| Formula | Symmetry | Functional | Elastic stiffness constant C$_{13}$ [GPa] | Elastic stiffness constant C$_{33}$ [GPa] | Elastic stiffness constant C$_{44}$ [GPa] | Hill-averaged Poisson ratio | Longitudinal sound speed in the polycrystalline material [km s⁻¹] | Shear sound speed (polycrystalline) [km s⁻¹] |
|---|---|---|---|---|---|---|---|---|
| Zn$_3$S$_2$Te | P3m1 | r2SCAN | 37.06 | 126.0 | 26.19 | 0.294 | 4.710 | 2.543 |
| CdHgZnS$_3$ | P3m1 | PBEsol | 47.76 | 115.8 | 17.60 | 0.360 | 4.009 | 1.874 |